HfTlAlBi2 (P-4m2, tetragonal), Ge substitutional on Bi, 1 in 10 by DFT-PBEsol -> average DOS within approximately ±0.4 eV of the Fermi level 0.640 states/eV per atom
Ti2N (Fddd) by SCAN -> average DOS within approximately ±0.4 eV of the Fermi level 0.441 states/eV per atom
bcc Fe (Im-3m), Ti substituting for Fe, 1 in 32 by DFT-PBE (remark: doubtful) -> average DOS within approximately ±0.4 eV of the Fermi level 0.890 states/eV per atom, spin polarization near the Fermi level 28.02 %, total magnetization of the cell 65.93 μ_B, largest single-site spin moment (m_max) 2.373 μ_B
C40 NbSi2 by DFT-PBEsol -> average DOS within approximately ±0.4 eV of the Fermi level 0.331 states/eV per atom